Calculations on Cs2ZrO3 (space group Cmcm) (at 300 K) with r²SCAN yield a lattice thermal conductivity within one 100 nm grain (a) of 0.66 W/(m K), a lattice thermal conductivity within one 100 nm grain (b) of 0.90 W/(m K) and a lattice thermal conductivity within one 100 nm grain (c) of 3.1 W/(m K). With r²SCAN, we obtain for Sc<sub>7</sub>NCl<sub>12</sub> (space group No. 148) (remark: has imaginary modes) a most imaginary phonon frequency of -115 cm-1. Calculations on BaMgF<sub>6</sub> (space group No. 12) with HSE06 yield an electronic permittivity of 2.68, a refractive index of 1.64, a birefringence of 0.580, a reflectance below the gap of 0.058 and an electronic polarisability of 10.0 Å³ per formula unit. Calculations on MgZrCl<sub>6</sub> (space group No. 163) with r2SCAN+rVV10 yield a rms displacement along one axis at 298 K (Mg) of 0.149 Å, a rms displacement along one axis at 298 K (Zr) of 0.136 Å and a rms displacement along one axis at 298 K (Cl) of 0.156 Å.